[r2SCAN] Sr5Rh14B10 [Fmmm], (105) surface: surface energy = 1.72 J/m²